Computed values

CaPt8P2 in C2/m by r2SCAN → absorptive part of the interband relative permittivity at 3 eV 12, absorptive part of the interband relative permittivity at 5 eV 6.7
CaLaPd5Sb2 in No. 123 by r2SCAN → absorptive part of the interband relative permittivity at 0.5 eV 48, absorptive part of the interband relative permittivity at 0.75 eV 38, absorptive part of the interband relative permittivity at 1 eV 39, absorptive part of the interband relative permittivity at 1.25 eV 33, absorptive part of the interband relative permittivity at 1.5 eV 20, absorptive part of the interband relative permittivity at 2 eV 13
Ca2Pd7ZnP3 in No. 119 by r2SCAN → absorptive part of the interband relative permittivity at 0.5 eV 36, absorptive part of the interband relative permittivity at 0.75 eV 40, absorptive part of the interband relative permittivity at 1 eV 53, absorptive part of the interband relative permittivity at 1.25 eV 35, absorptive part of the interband relative permittivity at 1.5 eV 24, absorptive part of the interband relative permittivity at 2 eV 15
MnRh4Al5 in No. 123 by r2SCAN → absorptive part of the interband relative permittivity at 0.5 eV 44, absorptive part of the interband relative permittivity at 0.75 eV 43, absorptive part of the interband relative permittivity at 1 eV 31, absorptive part of the interband relative permittivity at 1.25 eV 25, absorptive part of the interband relative permittivity at 1.5 eV 21, absorptive part of the interband relative permittivity at 2 eV 15
SrNi5Zn7 in No. 44 by r2SCAN → absorptive part of the interband relative permittivity at 3 eV 14, absorptive part of the interband relative permittivity at 5 eV 4.2
Sc2Sn in P63/mmc by r2SCAN → absorptive part of the interband relative permittivity at 3 eV 12, absorptive part of the interband relative permittivity at 5 eV 8.0
IrPdPt2 in P4/mmm by r2SCAN → absorptive part of the interband relative permittivity at 0.5 eV 195, absorptive part of the interband relative permittivity at 0.75 eV 108, absorptive part of the interband relative permittivity at 1 eV 73, absorptive part of the interband relative permittivity at 1.25 eV 47, absorptive part of the interband relative permittivity at 1.5 eV 35, absorptive part of the interband relative permittivity at 2 eV 25
Mg3Al in No. 139 by r2SCAN → absorptive part of the interband relative permittivity at 0.5 eV 56, absorptive part of the interband relative permittivity at 0.75 eV 58, absorptive part of the interband relative permittivity at 1 eV 61, absorptive part of the interband relative permittivity at 1.25 eV 56, absorptive part of the interband relative permittivity at 1.5 eV 31, absorptive part of the interband relative permittivity at 2 eV 14